P42/nmc HgI2(001) on Fmmm Cs2P3(111) was studied in r2SCAN+rVV10 with HSE06 band edges, where its valence band step from Cs2P3 to HgI2 equals -1.56 eV and its conduction band step from Cs2P3 to HgI2 equals -1.18 eV. the ScCl3(0001)/Ge2Sb2Te5(0001) heterojunction was studied in r2SCAN+rVV10 with HSE06 band edges, where its valence band step from Ge2Sb2Te5 to ScCl3 equals -4.24 eV and its conduction band step from Ge2Sb2Te5 to ScCl3 equals 0.581 eV. Within r2SCAN+rVV10 with HSE06 band edges, the InTaO4(010)/rhombohedral Al2O3(01-12) heterojunction is found to have a valence band step from Al2O3 to InTaO4 of -0.358 eV and a conduction band step from Al2O3 to InTaO4 of -3.20 eV. the CaNb2O6(100)/ZnO(11-20) heterojunction was studied in r2SCAN+rVV10 with HSE06 band edges, where its valence band step from ZnO to CaNb2O6 equals -0.955 eV and its conduction band step from ZnO to CaNb2O6 equals 1.81 eV. Within r2SCAN+rVV10 with HSE06 band edges, the cubic ZnS(110)/Sb2Te2Se(0001) heterojunction is found to have a valence band step from Sb2Te2Se to ZnS of -1.81 eV and a conduction band step from Sb2Te2Se to ZnS of 1.39 eV. Within r2SCAN+rVV10 with HSE06 band edges, the CdTe(111)B/cubic HfO2(111) heterojunction is found to have a valence band step from HfO2 to CdTe of 2.42 eV and a conduction band step from HfO2 to CdTe of -1.72 eV. the BaHCl(001)/Si(100) heterojunction was studied in r2SCAN+rVV10 with HSE06 band edges, where its valence band step from Si to BaHCl equals -2.17 eV and its conduction band step from Si to BaHCl equals 1.14 eV. the AgInS2(110)/cubic CdS(110) heterojunction was studied in r2SCAN+rVV10 with HSE06 band edges, where its valence band step from CdS to AgInS2 equals 0.587 eV and its conduction band step from CdS to AgInS2 equals -0.0696 eV. the tetragonal PbTiO3(100)/NaTmS2(10-14) heterojunction was studied in r2SCAN+rVV10 with HSE06 band edges (remark: 4f levels left out), where its valence band step from NaTmS2 to PbTiO3 equals -1.00 eV and its conduction band step from NaTmS2 to PbTiO3 equals -1.31 eV. Within r2SCAN+rVV10 with HSE06 band edges, the hexagonal MoS2(0001)/CuBS2(110) heterojunction is found to have a valence band step from CuBS2 to MoS2 of 0.351 eV and a conduction band step from CuBS2 to MoS2 of -0.939 eV. the Cu2CdSiS4(110)/Cu2O(111) heterojunction was studied in r2SCAN+rVV10 with HSE06 band edges, where its valence band step from Cu2O to Cu2CdSiS4 equals -0.154 eV and its conduction band step from Cu2O to Cu2CdSiS4 equals 0.252 eV. Within r2SCAN+rVV10 with HSE06 band edges, the AlGaAs2(100) [zincblende (110)]/orthorhombic BaTiO3(010) heterojunction is found to have a valence band step from BaTiO3 to AlGaAs2 of 3.41 eV and a conduction band step from BaTiO3 to AlGaAs2 of 1.64 eV. Within r2SCAN+rVV10 with HSE06 band edges, the GaP(110)/Ag2MoO4(110) heterojunction is found to have a valence band step from Ag2MoO4 to GaP of 1.63 eV and a conduction band step from Ag2MoO4 to GaP of 0.348 eV. the XeF4(100)/MgF2(101) heterojunction was studied in r2SCAN+rVV10 with HSE06 band edges, where its valence band step from MgF2 to XeF4 equals 0.616 eV and its conduction band step from MgF2 to XeF4 equals -4.37 eV. the ZnWO4(110)/MgTi2O5(001) heterojunction was studied in r2SCAN+rVV10 with HSE06 band edges, where its valence band step from MgTi2O5 to ZnWO4 equals 0.287 eV and its conduction band step from MgTi2O5 to ZnWO4 equals 0.185 eV. the MgGeP2(101)/hexagonal BN(0001) heterojunction was studied in r2SCAN+rVV10 with HSE06 band edges, where its valence band step from BN to MgGeP2 equals 2.31 eV and its conduction band step from BN to MgGeP2 equals -1.12 eV.